Formula	Symmetry	System	Method	Computed energy gap [eV]
BaSr2Zn3O6	C2	at 6 GPa	optB88-vdW	2.5
orthorhombic Al2 In1 N1 P2	Imm2	at 8 GPa	MN15	3.5
monoclinic vanadium pentafluoride	Cc	-	r2SCAN+D3(BJ)	3.7
kyawthuite (SbBiO4)	-	-	M06-SX	4.2
trigonal Ca1 O6 Se1 Sn1	P312	-	HISS+SOC	5.7
tetragonal Li1 Ni2 P2	I4/mmm	+4.5% biaxial strain in the (001) plane	PBEsol	0.0
orthorhombic O4 Rh1 Sc1 Zn1	Imma	+1.5% biaxial strain in the (100) plane, other dimensions held	GW (G0W0@PBE)	1.7
rhombohedral Al2 In3 P4 Sb1	R3m	on the lattice of In3Ga2P4Sb	r2SCAN	0.0